When the second transition state in the aqueous cleavage of the Si-C bond of Si(OH)F2-CH2SiH3 (a cluster model of SiC or SiCO) by NH2O⁻ (3 further explicit waters, etchant at 1 mol/L, associative path; at this point: Si-C breaks and H transfer) is calculated with B3LYP-D4/C-PCM, the distance between the central Si and the leaving C is 2.501 angstrom and the abs(ν$_{imag}$) is 652 cm⁻¹.

We ran HSE06 ΔSCF on r2SCAN geometries on the $\mathrm{Cu_{Zn}}$ defect in zinc-blende ZnSe [F-43m] (charge -1, atom: Zn with 4 Se at 2.42 to 2.47 Å, 4.0 Å from the defect) (remark: such values missed their lab check, which had only other elements) and found that its binding-energy shift of the Zn 2p photoemission peak from its position in the defect-free material is -0.41 eV.

We ran r2SCAN on an extra Ir atom in organosilicate glass (SiCOH) with one methyl group to three Si (charge +2, mean over cells' lowest sites) (remark: this method missed its lab check; the glass is a bond-switching model) and found that its nearest-neighbour distance from Ir is 1.91 angstrom.

We ran HSE06 on a nearest-neighbor $\mathrm{N_{O}}$–$\mathrm{Sn_{Ga}}$ pair in beta-gallium sesquioxide [C2/m] (charge +1, spin 1/2, on the Ga site with 6 O at a mean 2.00 Å and the O site with 3 Ga at a mean 1.87 Å, about Cs symmetry, nucleus: Ga with 3 O at 1.82 to 1.85 Å and 1 N at 1.89 Å, 1.89 Å from the atom with the most spin, mean of 2 alike) (remark: the isotropic part lacks core polarization) and found that its principal value of A(⁶⁹Ga) closest to zero is -102 MHz, its middle principal value of A(⁶⁹Ga) by magnitude is -107 MHz and its gallium-69 hyperfine parameter along the principal axis of strongest coupling is -110 MHz.

When the second intermediate along the reaction coordinate for Zr–O cleavage by HF$_{2}$⁻ in water (ZrO$_{2}$ modeled as a Zr(OH)$_{3}$-OZr(OH)$_{3}$ cluster) (2 further explicit waters, etchant at 1 mol/L, a path on which the metal first binds the new group; at this point: with the bond whole and a new group other than water on the metal) is calculated with B3LYP-D4/C-PCM, the distance between the central Zr and the leaving O is 1.956 angstrom.

When the band of the O-H stretch of OH bonded to Si (one mode per cell) at the reacting site after the step O-HfBr3* + NH3 → O-HfBr2(NH2)* + HBr (earlier: HfBr4 binds at O-H and loses Br as HBr) on Q³ α-cristobalite SiO$_{2}$(101) surface (4.9 SiOH nm⁻²) (cell area 1.6 nm²) is calculated with PBEsol (remark: such values missed their lab check in r2SCAN+rVV10; another conformer than in r2SCAN+rVV10; the product may have lower forms), the wave number (harmonic) is 3639 cm⁻¹.

We ran r2SCAN on a nearest-neighbor $\mathrm{Y_{Ge}}$–$\mathrm{H_{i}}$ pair in alpha-quartz germanium(IV) oxide (charge state 0) (remark: such values missed their lab check) and found that its O 1s binding energy shift from the defect-free crystal in the initial-state approximation, for one atom 3.1 Å from the defect centre (highest value of 3 site types at this distance) is 0.36 eV, its initial-state ΔBE(O 1s) vs. defect-free crystal (single atom at r = 3.2 Å from defect center) is -0.06 eV, its initial-state ΔBE(Ge 2p) vs. defect-free crystal (single atom at r = 3.2 Å from defect center) is -0.53 eV, its initial-state ΔBE(O 1s) vs. defect-free crystal (single atom at r = 3.5 Å from defect center) is 0.05 eV, its initial-state ΔBE(Ge 2p) vs. defect-free crystal (single atom at r = 3.6 Å from defect center) is -0.50 eV and its initial-state ΔBE(O 1s) vs. defect-free crystal (single atom at r = 3.7 Å from defect center) is 0.22 eV.

We ran optB88-vdW//rev-vdW-DF2 on the surface reaction SiBr$_{3}$CH$_{3}$* → SiBr$_{3}$* + CH$_{3}$* on the Si termination of TiSi(210) indexed with b < c < a (remark: the same calculation in rev-vdW-DF2 missed its lab check; only an estimate, as no saddle converged) and found that its forward activation barrier from the adsorbed reactant is 0.70 eV and its E$_{TS}$ relative to the gas-phase reactant is -0.17 eV.

We ran BEEF-vdW on rescaled rev-vdW-DF2 geometries on Ir in place of one Pd atom 3.9 Å below the Pd(100) surface (remark: the same calculation in rev-vdW-DF2 missed its lab check on pure metals) and found that its Ir-for-Pd substitution energy vs. solid iridium and palladium is 0.43 eV.

When gaseous Cu(nacnac)(C2H4) (name: (N,N'-dimethyl-2,4-pentanediiminato)(ethylene)copper) is calculated with B2GP-PLYP-D3(BJ)//ωB97X-D3(BJ) (remark: not checked against measurements; spin-contaminated), the vertical ionisation energy (VIE) is 6.78 eV and the AIE is 6.68 eV.

When a nearest-neighbor $\mathrm{Hf_{Al}}$–$\mathrm{H_{i}}$ pair in sapphire (aluminum(III) oxide) (net spin moment: 0 μB for charge +2, 1 μB for charge +1, metastable defect configuration for charge +1) is calculated with HISS (remark: one charge is never the lowest (negative U); the pair isn't bound at some charges), the offset ΔQ of the potential energy curve minima for charge states +2 and +1 is 1.21 amu^½ Å and the largest single-atom relaxation between charge states +2 and +1 is 0.10 angstrom.

We ran r2SCAN+rVV10 with HSE06 band edges + a hydrogenic model with r2SCAN's band mass on the $\mathrm{Sb_{Se}}$ defect in clausthalite (lead monoselenide) (dopant-favourable growth limit, (Δμ_Sb, Δμ_Se) = (0, -1.26) eV with respect to the elements) (remark: not checked against measurements) and found that its formation energy E$_{f}$ of the defect with charge 0 for a Fermi level at the top of the valence band is 0.81 eV.

When H loss from SiH$_{4}$* to give SiH$_{3}$* and H* on the Si-terminated (112) facet of tetragonal-phase MoSi$_{2}$ already carrying 8.1 Cl adatoms per nm² (surface cell area 1.24 nm²) is calculated with harmonic transition-state theory on RPBE//rev-vdW-DF2 (remark: the layer has a lower arrangement that the search missed; the surface itself rearranges; the layer rearranges into a higher form than its reference, and a lower one may exist; may include a further rebuilding of the surface; a lower path, on which other bonds change too, may exist), the log10 of the unblocked reaction probability per gas-surface encounter at 300 °C (no blocking by the layer) is -22.3.

When Si-O bond breaking by H$_{3}$PO$_{4}$(aq) in SiGe modeled as a SiH(GeH$_{3}$)$_{2}$-OH cluster (reactants plus 3 explicit H2O, etchant conc. 1 M, direct non-adduct route) is calculated with ωB97M-V/SMD//B3LYP-D4 (remark: this method missed its lab check), the ΔG‡(25 °C, largest rise from reactants or any earlier minimum) is 56.8 kJ mol⁻¹, the log10 of the Eyring rate constant per bond (s⁻¹) at 25 °C and 1 M etchant is 2.8 and the dilute-limit log k at 25 °C (k = second-order Eyring rate constant per bond in M⁻¹ s⁻¹) is 2.8.

We ran optB88-vdW//rev-vdW-DF2 on the reaction AlH(CH3)2* → AlH(CH3)* + CH3* on Al-terminated RuAl(100) precovered with 3.1 (Cp) per nm² (surface cell area 1.61 nm²) (remark: this method puts whole depositions too far uphill; an adsorbed state may be short-lived) and found that its ΔE$_{r}$ (each adsorbed species calculated separately) is 0.03 eV.

We ran r2SCAN on r2SCAN+rVV10 geometries on a C atom (bonded to 3 H and Al; C-Al 1.95 Å) of intact adsorbed AlMe3 on clean monoclinic HfO$_{2}$(001) slab (at a coverage of 0.95/nm²) (remark: the surface is metastable, as it has a lower form; at best metastable, as a reacted form is lower) and found that its Q$_{Bader}$ of C (ground state) is -0.70 e, its QTAIM charge of C in the presence of the core hole, including the hole's charge is -1.36 e and its Bader electrons gained by the adsorbate upon core-hole creation (overestimates the charge transfer) is 0.11.

We ran r2SCAN on an O atom (bonded to 1 In and 2 Ga at 1.81 to 2.13 Å) in In-Ga-O in the amorphous phase (In:Ga at. ratio 1:1) (pristine structure from quench run 8) (remark: such values missed their lab check; a learned potential made the glass) and found that its ¹⁷O quadrupole coupling C_Q (eQV_zz/h) is 5.95 MHz and its η (EFG) is 0.19.

We ran ωB97X-D3(BJ) on the abstraction reaction SiCl$_{4}$ + GeH$_{3}$ → SiCl$_{3}$ + GeH$_{3}$Cl in the gas phase and found that its molar activation entropy from infinitely separated reactants along the doublet reaction path at 1 bar and 298 K is -113.8 J/(mol K) and its zero-point energy of the doublet transition state relative to the separated reactants is 2.7 kJ mol⁻¹.

When a nearest-neighbor $\mathrm{S_{N}}$–$\mathrm{Ti_{Al}}$ pair in wurtzite aluminium nitride [P6$_{3}$mc] (charge +1, spin 1/2, about Cs symmetry, nucleus: Ti with 4 N at 1.91 to 2.38 Å and 1 S at 2.36 Å, part of the defect and with the most spin) is calculated with r2SCAN on HSE06 geometries (remark: transition-metal guests' couplings missed their lab check; the orbital term is left out, and may be large; in a test radical the isotropic part was over 25% off the all-electron value), the dipolar hyperfine constant T for ⁴⁷Ti (A∥ = a$_{iso}$ + 2T) is 13.1 MHz.

We ran optB88-vdW//rev-vdW-DF2 on the CH$_{3}$CH$_{2}$O adsorbate on the Mo(110) slab with a pre-existing adlayer of 2.3 Cp rings/nm² (surface cell area 1.75 nm²) (remark: the same calculation in rev-vdW-DF2 missed its lab check on clean surfaces) and found that its formation energy E$_{f}$ with respect to gaseous CH$_{4}$, H$_{2}$O and H$_{2}$ is -0.14 eV.

We ran r2SCAN on heavily doped β-Ga$_{2}$O$_{3}$ (C2/m) in which Y occupies 1.67% of the Ga positions (N_Y = 6.3×10²⁰ cm⁻³) (periodically repeated neutral dopants, site with 6 O neighbors, r2SCAN lattice constants of the pristine host, no SOC) (remark: not checked against measurements) and found that its no. of free carriers per dopant (host conduction or valence band) is 0.00.

We ran ωB97M-V//r2SCAN+rVV10 on the reaction Si-H* + SiH2(NEt2)2 → Si-SiH2(NEt2)* + HNEt2 (ligand exchange on a hydrogen-ended surface) on Si$_{0.5}$Ge$_{0.5}$ (100) (2x1, H termination, 1 H/dimer atom) (1.22 nm² surface cell) (remark: not checked against measurements; one random arrangement of the alloy; the by-product is still bonded) and found that its reaction energy from separated reactants to adsorbed products, before desorption is 0.00 eV and its ΔE$_{des}$ of the gaseous product is 0.09 eV.

When $\mathrm{Ni_{i}}$ diffusion in hafnium diboride [P6/mmm] is calculated with r2SCAN (remark: not checked against measurements; may not be converged with the cell's size), the formation energy of the highest transition state for Ni migration, referenced to bulk Ni is 8.10 eV.

We ran r2SCAN on an O atom (bonded to 2 In and 2 Zn at 2.02 to 2.26 Å) in amorphous indium gallium zinc oxide with an atomic ratio of In:Ga:Zn = 5:1:3 (pristine structure from quench run 6) (remark: such values missed their lab check; a learned potential made the glass) and found that its ¹⁷O quadrupole coupling C_Q (eQV_zz/h) is 4.09 MHz and its η (EFG) is 0.32.

When the Cu monomer at an A step (square microfacet) on Zn(0001) is calculated with transition-state theory on RPBE with r2SCAN+rVV10's prefactor (remark: the same calculation in r2SCAN+rVV10 missed its lab check on barriers; the adatom is metastable, as it's lower once it enters or rearranges the surface; only a scale, as the barrier is under 3 kT), the downhill hop rate across the step edge, per path, 25 °C is 1.2e+12 s⁻¹, the downhill hop rate across the step edge, per path, 100 °C is 1.3e+12 s⁻¹, the downhill hop rate across the step edge, per path, 250 °C is 1.5e+12 s⁻¹ and the downhill hop rate across the step edge, per path, 400 °C is 1.6e+12 s⁻¹.

When a Zn atom (in C2H5Zn; bonded to C, and to P of the surface) of the adsorbed product of the step ZnEt2 → ZnEt* + Et* on bare InP(110) (coverage 0.68 per nm²) is calculated with r2SCAN+rVV10 (remark: the product may have lower forms), the Zn–C bond length is 1.94 angstrom, the r(Zn_ads–P_surf) is 2.24 angstrom and the vertical distance above the highest heavy atom of the adsorbate-free surface is 1.0 angstrom.

When gaseous In(NMe2) (name: (dimethylamido)indium) is calculated with G0W0@ωB97X-D3(BJ)//ωB97X-D3(BJ) (remark: not checked against measurements), the IE of occupied level 8, numbered from the top with degenerate levels merged is 15.5 eV, the IE of occupied level 9, numbered from the top with degenerate levels merged is 19.4 eV, the IE of occupied level 10, numbered from the top with degenerate levels merged is 22.5 eV, the IE of occupied level 11, numbered from the top with degenerate levels merged is 23.9 eV and the IE of occupied level 12, numbered from the top with degenerate levels merged is 26.8 eV.

We ran r2SCAN on an O atom (bonded to 1 In and 2 Ga; 2.80 Å from the defect) at an O vacancy holding two H (charge 0; as two H on metals; the missing O was bonded to 2 In, 1 Ga and 1 Zn; nearest metals In at 2.0 Å, In at 2.2 Å, Ga at 2.3 Å, Zn at 2.8 Å and Ga at 3.3 Å) in amorphous indium gallium zinc oxide with an atomic ratio of In:Ga:Zn = 3:1:2 (remark: such values missed their lab check; a learned potential made the glass; includes a lasting rearrangement of the glass) and found that its ¹⁷O quadrupole coupling C_Q (eQV_zz/h) is 5.35 MHz and its η (EFG) is 0.53.

We ran harmonic transition-state theory on rev-vdW-DF2 on the reaction Co(acac)3* + H* → Co(acac)2* + Hacac* on Al/Co-terminated CoAl(110) (Hacac: acetylacetone (enol), acac: acetylacetonate) (remark: this method missed its lab check on barriers; the program warned about an electronic state; DFT didn't follow the whole path) and found that its log10 of the reverse rate constant in s⁻¹ at 300 °C, per site at unit coverages is -6.8.

We ran harmonic transition-state theory on r2SCAN+rVV10//rev-vdW-DF2 on CH$_{3}$CH$_{2}$OH* decomposition to CH$_{2}$CH$_{2}$OH* and H* on the (0001) face of ruthenium carrying 2.5 acetylacetonate groups per square nanometer (1.59 nm² cell, acac: acetylacetonate) (remark: the same calculation in rev-vdW-DF2 missed its lab check on clean surfaces' barriers; any barrier to entering the layer is left out) and found that its log10 of the unblocked reaction probability per gas-surface encounter at 300 °C (no blocking by the layer) is -1.7.

When an O atom (bonded to 1 In and 2 Ga at 1.82 to 2.16 Å) in In-Ga-O in the amorphous phase (In:Ga at. ratio 1:5) (pristine structure from quench run 7) is calculated with r2SCAN (remark: such values missed their lab check; a learned potential made the glass), the ¹⁷O quadrupole coupling C_Q (eQV_zz/h) is 5.74 MHz and the η (EFG) is 0.28.

We ran r2SCAN on trigermanium tetranitride [P6$_{3}$/m] (β-Si$_{3}$N$_{4}$-type phase, (01-10)[0001] slip system, shear with all other strains free to relax) and found that its strain normal to the shear plane at 1.4% shear strain is 0.0 %, its strain normal to the shear plane at 3.5% shear strain is 0.0 %, its strain normal to the shear plane at 7% shear strain is 0.0 %, its strain normal to the shear plane at 10.5% shear strain is -0.1 %, its strain normal to the shear plane at 14% shear strain is -0.2 % and its strain normal to the shear plane at 17.5% shear strain is -0.5 %.